We ran HSE06+SOC on CaCuScTe$_{3}$ (P2$_{1}$/m, No. 11) and found that its thermoelectric power of the undoped crystal at 600 K is -38 μV/K and its thermoelectric power of the undoped crystal at 900 K is -32 μV/K. When Sr$_{5}$Sb$_{3}$F (I4/mcm, No. 140) is calculated with HSE06+SOC, the thermoelectric power of the undoped crystal at 600 K is 96 μV/K and the thermoelectric power of the undoped crystal at 900 K is 24 μV/K. We ran r2SCAN+SOC on Ga2AlTe3 (C2/m) and found that its thermoelectric power of the undoped crystal at 900 K is -111 μV/K. We ran r2SCAN+SOC on In3VO7 (Cmcm) and found that its intrinsic a-axis thermopower at 900 K is 83 μV/K, its intrinsic Seebeck coefficient along the b axis at 900 K is -148 μV/K and its intrinsic c-axis thermopower at 900 K is -751 μV/K.